DFT results

| compound | space group | case | method | remark | result |
|---|---|---|---|---|---|
| Rh3NiGa2 | P-3m1 | +2.25% shear, axes [0001] and [11-20] | PET-OMat-S (machine-learned potential) | without LO-TO splitting | highest optical phonon frequency at Γ 233 cm^-1 |
| In2BP3 | I-4m2 | - | GW (G0W0@PBE) | - | computed direct band gap 0.873 eV |